Simulation summary

| formula | system | theory | remark | result |
|---|---|---|---|---|
| 4-formula-unit SrTiO3 perovskite supercell with 1 Hf substituted for Ti | P1 film in (001) orientation, strained -1% along both in-plane directions | PBEsol | not checked against measurements; functionals give different space groups; for one orientation of the dopants | strain energy with respect to the stress-free structure 1.9 meV per formula unit; average in-plane normal stress (positive in tension) -1.0 GPa |
| rutile TiO2 | (100) film strained 25% of the way to the lattice of MoO2, space group Pnnm | LDA | not checked against measurements | strain energy with respect to the stress-free structure 8.7 meV per formula unit; average in-plane normal stress (positive in tension) -2.1 GPa; in-plane misfit strain from the basal lattice constant (tensile positive) 1.44 %; in-plane strain imposed via lattice parameter c (positive = tensile) -1.38 % |
| TiO2 with a rutile-type crystal structure | epitaxial (111) film, +1% in-plane biaxial strain, C2/c symmetry | LDA | not checked against measurements; its symmetry isn't settled | strain energy with respect to the stress-free structure 8.3 meV per formula unit; average in-plane normal stress (positive in tension) 4.1 GPa |
| rutile TiO2 supercell (16 formula units) containing 1 oxygen vacancy and 2 Al substituting for Ti | most energetically favorable configuration examined, (001) film with -1% biaxial misfit strain, symmetry Cm | PBEsol | not checked against measurements; the rutile cell can't hold a distortion that may lower it | strain energy with respect to the stress-free structure 6.0 meV per formula unit; average in-plane normal stress (positive in tension) -3.2 GPa |
| rutile cell of 8 TiO2 formula units with 1 Ti replaced with Al and 1 H inserted interstitially | (001) film, biaxial strain ε = -2%, minimum-energy configuration among those sampled, P1 | PBEsol | not checked against measurements | strain energy with respect to the stress-free structure 25.8 meV per formula unit; average in-plane normal stress (positive in tension) -6.9 GPa |
| perovskite BaTiO3 | (111) film at 0% biaxial strain, space group R3m | LDA | not checked against measurements; functionals give different space groups | strain energy with respect to the stress-free structure 0.0 meV per formula unit; average in-plane normal stress (positive in tension) 0.0 GPa |
| rutile TiO2 | (111) film strained 50% of the way to the lattice of SnO2, space group Cc | r²SCAN+rVV10 | not checked against measurements | strain energy with respect to the stress-free structure 42.1 meV per formula unit; average in-plane normal stress (positive in tension) 8.0 GPa; in-plane misfit strain from the basal lattice constant (tensile positive) 1.78 %; in-plane strain imposed via lattice parameter c (positive = tensile) 4.24 % |
| Ruddlesden-Popper phase Sr2TiO4 | (001) film at -3% biaxial strain, space group Cmce | LDA | not checked against measurements | strain energy with respect to the stress-free structure 164.7 meV per formula unit; average in-plane normal stress (positive in tension) -8.5 GPa |